First-principles data

With DFT (r2SCAN), we obtain for SrCdB2O5 (space group P21/c) a formation energy of -2.55 eV per atom.

Calculations on the (110) surface of TiGe2O6 (space group Pbcn) with DFT (r2SCAN) yield a surface energy of 1.13 J/m².

Calculations on Mg6Nb21C26 (space group Fm-3m, #225) with DFT-LDA yield a shear modulus of 181 GPa and a Young's modulus of 444 GPa.

Calculations on CsCl-type cobalt monoaluminide(210) with DFT (r2SCAN) yield a surface energy of 2.67 J/m².

Calculations on Zr6In2C5 (space group R-3m) (no spin) with DFT (r2SCAN) yield a density of 6.93 g/cm³, a cohesive energy of 6.80 eV/atom and a states at Fermi level of 0.189 per eV per atom.

Calculations on KPaAs2 (space group R-3m, #166) with r²SCAN+rVV10 yield a formation energy of -1.00 eV per atom.

Calculations on TmTi31C32 (space group Cm) with DFT (r2SCAN) yield a volume of 10.5 Å³ per atom.

Calculations on CrNb4V2SiO20 (space group P-4) with DFT (r2SCAN) yield a formation energy of -2.64 eV per atom.

Calculations on Sr3Sn2Se5 (space group P1, #1) with r²SCAN+rVV10 yield a calculated band gap of 0.96 eV.

With r²SCAN+D4, we obtain for NbS2Cl2 (space group C2/m, #12) a density of 3.44 g/cm³ and an energy above competing phases of -49 meV/atom. When NbS2Cl2 (C2/m) is measured, the density is 3.45 g/cm³ (monoclinic, X-ray density).

Calculations on MgCo2Ge (space group Fm-3m) with DFT (r2SCAN) yield a formation energy of -0.04 eV per atom.

Calculations on CsLiGa2Te2Se2 (space group P2, #3) with r²SCAN+rVV10 yield a calculated band gap of 1.44 eV.

Calculations on KSr2Y2Ge2O8(AsO4) (space group I41/acd, #142) with hybrid DFT (HSE06) yield a calculated band gap of 4.99 eV.

With hybrid DFT (HSE06), we obtain for CaGaGeN3 (space group Cc, #9) a formation energy of -0.63 eV per atom.

With DFT (r2SCAN), we obtain for HfSi2N4 (space group R-3m, #166) a magnetic moment of 0.00 μB per atom.

With RPBE, we obtain for WCoP (space group Pnma, #62) (remark: −1.48 eV on another face) an adsorption energy of N by RPBE of -0.31 eV.

With r²SCAN+rVV10, we obtain for CsNb3Sn5(0001) (space group P6/mmm, #191) a surface energy of 0.54 J/m².

With DFT (r2SCAN), we obtain for V(N) (q = 0) in CoMn3Mo2N6 (space group R3m, #160) (N-rich) a formation energy of 0.60 eV.

With r²SCAN+rVV10, we obtain for the (0001) surface of NaLiBi2Te2Se2 (space group R-3m) (remark: may be polar) a surface energy of 0.86 J/m².

Calculations on LiLa7Ta7IO32 (space group P1, #1) with r²SCANh yield a calculated band gap of 4.31 eV.

Calculations on Hf2TaC2Sb (space group P63/mmc, #194) with DFT (r2SCAN) yield a density of 12.57 g/cm³, an energy above competing phases of 66 meV/atom, a cohesive energy of 7.19 eV/atom and a states at Fermi level of 0.35 per eV per atom.

Calculations on Mg2Zr3N5 (space group C2/m) with DFT (r2SCAN) yield an energy above competing phases of 10 meV/atom and a states at Fermi level of 0.15 per eV per atom.

Calculations on K16BiV15O48 (space group Pm) with DFT (r2SCAN) yield a calculated band gap of 2.73 eV.

With DFT (r2SCAN), we obtain for Co3Al2Si (space group P-3m1) a mean energy of a set of vacancies of 1.08 eV.

With DFT (r2SCAN), we obtain for a (001) slab of dirhenium heptoxide (Re2O7) (space group P21/c, #14) a surface energy of 0.04 J/m².

Calculations on a (11-1) slab of gallium orthoarsenate (GaAsO4) (space group P21/c, #14) with r²SCAN+rVV10 yield a semilocal electron affinity of 6.26 eV and a semilocal ionisation energy of 8.22 eV.

Calculations on Sc7In3S12 (space group P-1) with DFT (PBEsol) yield a magnetic moment of 0.00 μB per atom.

With DFT (r2SCAN), we obtain for the (100) surface of La2NiGa2 (space group Cmcm) (no spin) a surface energy of 1.08 J/m².

Calculations on CaBiAlTiO6 (space group R3) with DFT (r2SCAN) yield a bulk modulus of 137 GPa.

Calculations on aluminium nitride (AlN) (space group P4/nmm, #129) with r²SCAN+rVV10 yield a density of 2.92 g/cm³, an energy above competing phases of 603 meV/atom and a cohesive energy of 5.34 eV/atom. Experimentally, AlN (P63mc) has a cohesive energy of 5.76 eV per atom (heats of formation). Experimentally, AlN (point group 6mm, P63mc) has a density of 3.26 g/cm³.

With DFT (r2SCAN), we obtain for GaAl3N4 (space group Cmcm) an electronic permittivity by r2SCAN of 4.33.

Calculations on Sc7Ti22TaW3N33 (space group P1, #1) with DFT (r2SCAN) yield a magnetic moment of 0.00 μB per atom.